Computed values

According to PW91, Ti2CrN3 in C2/c has a density of electronic states g(E) within roughly 0.4 eV on either side of the Fermi level of 0.490 states/eV per atom, an electron spin polarization in an energy window around EF of 0.38 % and a highest spin magnetic moment among all atomic sites of 1.815 μ_B. According to DFT (r2SCAN), C₆NbTa₅ in C2/m, #12 (ε_[100] = +1.6%, uniaxial) has a density of electronic states g(E) within roughly 0.4 eV on either side of the Fermi level of 0.308 states/eV per atom, a ΔE vs. the undeformed cell of 4.353 meV atom⁻¹ and a uniaxial stress σ (positive in tension) of 7.676 GPa. According to DFT (PBEsol), Au₄In₂Rb in I4/mcm, #140 (ε_[001] = +0.8%, uniaxial) has a density of electronic states g(E) within roughly 0.4 eV on either side of the Fermi level of 0.361 states/eV per atom, a ΔE vs. the undeformed cell of 0.508 meV atom⁻¹ and a uniaxial stress σ (positive in tension) of 0.648 GPa. According to PW91, cubic titanous fluoride has a density of electronic states g(E) within roughly 0.4 eV on either side of the Fermi level of 0.537 states/eV per atom, an electron spin polarization in an energy window around EF of 89.09 % and a highest spin magnetic moment among all atomic sites of 0.939 μ_B. At the DFT (r2SCAN) level, body-centered cubic elemental lithium (starting from the I4̄3d structure) shows a density of electronic states g(E) within roughly 0.4 eV on either side of the Fermi level of 0.435 states/eV per atom and a structural energy difference ΔE relative to the bcc phase of -0.29 meV atom⁻¹. At the rev-vdW-DF2 level, PdSe2 in Pa-3 (-1.5% biaxial strain in the (010) plane) shows a density of electronic states g(E) within roughly 0.4 eV on either side of the Fermi level of 0.588 states/eV per atom, a ΔE vs. the undeformed cell of 1.977 meV atom⁻¹ and a mean in-plane normal stress in the tension-positive convention of -0.885 GPa. According to DFT (PBEsol), Pt8In2Te in P4/mmm has a density of electronic states g(E) within roughly 0.4 eV on either side of the Fermi level of 0.391 states/eV per atom. According to DFT (r2SCAN), TaMo3As4 in Cmc21 has a density of electronic states g(E) within roughly 0.4 eV on either side of the Fermi level of 0.538 states/eV per atom. At the DFT (PBEsol) level, HfZrH4 in Fd-3m shows a density of electronic states g(E) within roughly 0.4 eV on either side of the Fermi level of 0.346 states/eV per atom and an E − E(R3̄m ordering) of 2.792 meV atom⁻¹. At the DFT (PBEsol) level, C₅Ti₈ in R3̄m, #166 ((0001) in-plane biaxial strain of +1.5%) shows a density of electronic states g(E) within roughly 0.4 eV on either side of the Fermi level of 0.498 states/eV per atom, a ΔE vs. the undeformed cell of 6.911 meV atom⁻¹ and a mean in-plane normal stress in the tension-positive convention of 6.061 GPa. At the LAK level, ordered Hf₀.₂₅Ti₀.₇₅Si in Pm, #6 shows a density of electronic states g(E) within roughly 0.4 eV on either side of the Fermi level of 0.332 states/eV per atom. According to PW91, CCrNTi in Cm, #8 has a density of electronic states g(E) within roughly 0.4 eV on either side of the Fermi level of 0.280 states/eV per atom and a highest spin magnetic moment among all atomic sites of 2.079 μ_B. At the SCAN level, BaO₉Sr₂Ta₃ in P4/mmm, #123 (remark: doubtful) shows a density of electronic states g(E) within roughly 0.4 eV on either side of the Fermi level of 0.233 states/eV per atom. According to RPBE, Ir₂NbO₈Ru in Imm2, #44 has a density of electronic states g(E) within roughly 0.4 eV on either side of the Fermi level of 0.409 states/eV per atom. According to DFT (PBE), LiPdPt₃ in Cm, #8 (remark: doubtful) has a density of electronic states g(E) within roughly 0.4 eV on either side of the Fermi level of 1.038 states/eV per atom. According to DFT (LDA), MoReTe₈W₂ in Pm, #6 (ε_[100] = +1.6%, uniaxial) has a density of electronic states g(E) within roughly 0.4 eV on either side of the Fermi level of 0.380 states/eV per atom. According to DFT (PBE), Nb6WC2P5 in P3m1 has a density of electronic states g(E) within roughly 0.4 eV on either side of the Fermi level of 0.371 states/eV per atom. According to MS2, Cr₂MoO₉ in Cmmm, #65 has a density of electronic states g(E) within roughly 0.4 eV on either side of the Fermi level of 0.308 states/eV per atom. According to PBEsol+D3(BJ), Cu₅In₃O₄ in C2/m, #12 has a density of electronic states g(E) within roughly 0.4 eV on either side of the Fermi level of 0.247 states/eV per atom. According to DFT (PBE), MoReS2Te2 in Pm has a density of electronic states g(E) within roughly 0.4 eV on either side of the Fermi level of 0.221 states/eV per atom. At the DFT (PBE) level, ordered Ta₀.₃₇₅Nb₀.₆₂₅N in P3m1, #156 (ε_[0001] = +0.5%, uniaxial) shows a density of electronic states g(E) within roughly 0.4 eV on either side of the Fermi level of 0.099 states/eV per atom. At the GFN1-xTB (tight binding) level, As₃B₅GaN₃ in P3m1, #156 (under 4.5 GPa) shows a density of electronic states g(E) within roughly 0.4 eV on either side of the Fermi level of 0.081 states/eV per atom. According to DFT (PBE), ordered NbAs₀.₅P₀.₅ in Cm, #8 (ε_[100] = -4.5%, uniaxial) has a density of electronic states g(E) within roughly 0.4 eV on either side of the Fermi level of 0.267 states/eV per atom. At the DFT (r2SCAN) level, Hf₈N₅ in P4̄m2, #115 shows a density of electronic states g(E) within roughly 0.4 eV on either side of the Fermi level of 0.416 states/eV per atom. According to DFT (PBEsol), CHfN₂Zr₂ in C2/m, #12 ((001) in-plane biaxial strain of -0.5%) has a density of electronic states g(E) within roughly 0.4 eV on either side of the Fermi level of 0.269 states/eV per atom, a ΔE vs. the undeformed cell of 1.033 meV atom⁻¹ and a mean in-plane normal stress in the tension-positive convention of -2.644 GPa. According to DFT (PBE), Co₁₁Mo₂NiTa₂ in Amm2, #38 ((001) in-plane biaxial strain of -0.75%) has a density of electronic states g(E) within roughly 0.4 eV on either side of the Fermi level of 0.893 states/eV per atom, an electron spin polarization in an energy window around EF of -5.41 % and a highest spin magnetic moment among all atomic sites of 0.277 μ_B. At the r²SCAN+rVV10 level, HfMoO₈Ti₂ in Imm2, #44 shows a density of electronic states g(E) within roughly 0.4 eV on either side of the Fermi level of 0.188 states/eV per atom, an electron spin polarization in an energy window around EF of 95.68 % and a highest spin magnetic moment among all atomic sites of 1.556 μ_B. At the DFT (PBE) level, N₅Ta₈ in P4/mmm, #123 shows a density of electronic states g(E) within roughly 0.4 eV on either side of the Fermi level of 0.523 states/eV per atom. At the DFT (r2SCAN) level, TaSe2 in Pa-3 shows a density of electronic states g(E) within roughly 0.4 eV on either side of the Fermi level of 0.941 states/eV per atom. At the DFT (r2SCAN) level, C₂HfTa in P2/m, #10 (ε_[100] = +2.4%, uniaxial) shows a density of electronic states g(E) within roughly 0.4 eV on either side of the Fermi level of 0.245 states/eV per atom. At the rSCAN level, Al₈Cu₂NiTi in P422, #89 shows a density of electronic states g(E) within roughly 0.4 eV on either side of the Fermi level of 0.410 states/eV per atom. At the DFT (LDA) level, FeGeSn in Ima2, #46 (FM state) shows a density of electronic states g(E) within roughly 0.4 eV on either side of the Fermi level of 0.573 states/eV per atom, an electron spin polarization in an energy window around EF of -28.62 % and a highest spin magnetic moment among all atomic sites of 1.541 μ_B.